Within DFT (PBEsol), a neutral vacancy on the Al sublattice (V_Al) in monoclinic GaAlBN₃ (P2₁, No. 4) (vs. pure elements, 36 atoms/cell) (remark: doubtful: the cell isn't fully relaxed) is found to have a formation energy E_f of 8.00 eV.
Within PET-MAD-S 1.6 (machine-learned potential), SrCa2Au3 (P4/mmm) is found to have a lowest Γ-point phonon frequency excluding acoustic modes (imaginary reported as negative) of 44.97 cm⁻¹.
Within hybrid DFT (HSE06), the (101̄1) surface of rhombohedral Li₂SrAg₂P₂ (lithium strontium silver phosphide) (R3̄m, No. 166) (d_slab = 7.4 Å) is found to have a calculated smallest valence-to-conduction band gap at the same k-point of 0.852 eV.
The (001) surface of tetragonal SrLa₄Se₅ (strontium lanthanum selenide) (I4/mmm, No. 139) (d_slab = 15.1 Å) was studied in DFT (PBEsol), where its work function Φ equals 2.58 eV.
A neutral Mg antisite on the Ga site (Mg_Ga) in cubic MgRuNiGa intermetallic (F4̄3m, No. 216) (vs. pure elements, 32 atoms/cell) was studied in hybrid DFT (HSE06) (remark: doubtful: it includes the strain energy of another functional's geometry), where its formation energy E_f equals 1.24 eV.
Within r²SCAN+SOC, a neutral vacancy on the Hf sublattice (V_Hf) (next to 6 Hf, 2 Ir and 6 Zn) in orthorhombic Hf₄IrZn₃ intermetallic (Pmmm, No. 47) (vs. pure elements, 32 atoms/cell) (remark: doubtful: it includes the strain energy of another functional's geometry) is found to have a formation energy E_f of 1.47 eV.
Within DFT (r2SCAN), Zn substituting for Ge in V6GeSb (Pm-3) (1 in 4) is found to have an a-axis lattice constant of 4.829 Å, an average bond length at the dopant site (12 nearest neighbors) of 2.700 Å and a relative change in volume per atom of 0.216 %.
AgLiCdSiSe4 (I-4) was studied in DFT (PBEsol), where its formation enthalpy equals -0.55 eV atom⁻¹.
A Hf atom occupying a Ti lattice site (Hf_Ti) (8-fold site) in hexagonal Ti₅NiSb₃ (titanium nickel antimonide) (P6₃/mcm, No. 193) (1 of 20 replaced) was studied in r²SCAN+SOC, where its density of states N(E) averaged over approximately EF ± 0.4 eV equals 0.720 states/eV per atom.
A Nb atom occupying a Sc lattice site (Nb_Sc) in cubic YScRhNi intermetallic (F4̄3m, No. 216) (1 of 8 replaced) was studied in rev-vdW-DF2, where its density of states N(E) averaged over approximately EF ± 0.4 eV equals 0.686 states/eV per atom.
rhombohedral Fe₆MnCo₂ intermetallic (R3̄, No. 148) was studied in PBEsol+DMFT, where its largest screened d-shell local moment in the paramagnetic phase equals 2.373 μ_B and its maximum short-time (τ = 0) d-shell moment equals 2.923 μ_B.
The (11-20) surface of Cd3Hg2Se5 (R3m) (6.5 Å film) was studied in hybrid DFT (HSE06), where its surface formation energy equals 0.28 J m⁻².